At the transition-state theory on ωB97M(2)//PBE0-D3(BJ) level, the gas-phase reaction RhCp(cod) + H2 → RhH(cod) + CpH (cod: 1,5-cyclooctadiene) (remark: not checked against measurements; the saddle lies below the separated products; oxidative addition wasn't searched) shows a log10 of the rate per molecule in s⁻¹ under 100 Pa of the co-reactant (200 °C) of -16.4, a log10 of the rate per molecule in s⁻¹ under 100 Pa of the co-reactant (300 °C) of -11.9 and a log10 of the rate per molecule in s⁻¹ under 100 Pa of the co-reactant (400 °C) of -9.6.
At the rev-vdW-DF2 level, CH$_{2}$CH* → C$_{2}$H$_{2}$* + H* on Rh(111) (remark: not checked against measurements) shows a reaction energy (each species adsorbed separately) of -0.42 eV.
At the B2GP-PLYP-D3(BJ)//ωB97X-D3(BJ) level, the gas-phase dissociative electron attachment e⁻ + Ni(O2CH)2 → Ni(O2CH)⁻ + O2CH (remark: not checked against measurements; a ground state's spin is unsure) shows a thermochemical threshold energy at 0 K of 3.02 eV.
According to LDA + Landauer transport, Mn-doped Σ5 (210)[001] symmetric tilt grain boundary in fcc Cu (substituted for Cu, areal solute concentration 1.17 atoms/nm²) (remark: the same calculation in r2SCAN missed its lab check on pure metals' clean boundaries; what a magnetic solute adds depends strongly on the functional; may not be converged) has a specific resistance of one spin channel alone (spin up) of 0.297 fΩ m² and a specific resistance of one spin channel alone (spin down) of 0.486 fΩ m².
According to r²SCAN+rVV10, a parallel MoS$_{2}$ bilayer whose stacking order changes from AbA BcB to AbA CaC as one layer slides over the other (with +4% biaxial strain applied, stacking notation starts at the bottom, capitals mark anions) (remark: not checked against measurements) has a lattice constant (fixed at the lone layer's with this strain) of 3.298 Å, a change in the electrostatic potential step (vacuum above minus below) of 132.2 mV, a switchable 2D polarization (half the magnitude of the change in the vertical dipole per area) of 0.585 pC/m, an interlayer binding energy of 20.63 meV/Å², a sliding barrier of 16.93 meV per unit cell and a sliding barrier per area of 1.797 meV/Å².
At the r²SCAN+rVV10 level, SiH4 adsorbed on bare Re(0001) (coverage 0.95 per nm², intact) (remark: partly dissociated, with a bond stretched by over 18%) shows a net Bader charge on the adsorbate of -0.31 e and a work function change on adsorption of -0.37 eV.
At the r²SCAN+rVV10 level, the removal of one surface atom as TaCl(g) on Cl-covered cubic TaN(100) at a coverage of 2.6 Cl atoms/nm², starting from the clean surface (A = 0.77 nm² per surface cell) (remark: not checked against measurements; an upper bound; the starting surface has a lower form) shows a removal energy (at the easiest site found, with any ligands taken from the surface) of 8.51 eV.
At the ωB97X-D3(BJ) level, gaseous WOF (name: fluorooxotungsten) shows a Hirshfeld charge on the W atom of 0.61 e, a Hirshfeld charge on the O atom of -0.35 e, a Hirshfeld charge on the F atom of -0.26 e, a Hirshfeld spin population on the W atom of 2.98, a Hirshfeld spin population on the O atom of -0.02 and a Hirshfeld spin population on the F atom of 0.04.